DFT results

[rev-vdW-DF2] the reaction Ti(N(CH3)2)2(C2H5)Cl* → Ti(N(CH3)2)2(C2H4)Cl* + H* on Al-terminated Al3Ti(110) (remark: further bonds break past the saddle): C-H bond length in the transition state (breaking bond) = 1.65 Å, TS imaginary mode frequency with a frozen slab (absolute value) = 421 cm^-1, net charge on the adsorbate at the saddle point (Bader partitioning) = -1.50 e, E_ZPE(TS) − E_ZPE(IS) = -0.12 eV
[rev-vdW-DF2] reaction MeCpH* → (MeCp)* + H* on Pt(111), MeCpH: 1-methylcyclopentadiene: C-H bond length in the transition state (breaking bond) = 1.54 Å, TS imaginary mode frequency with a frozen slab (absolute value) = 637 cm^-1, net charge on the adsorbate at the saddle point (Bader partitioning) = 0.25 e, E_ZPE(TS) − E_ZPE(IS) = -0.19 eV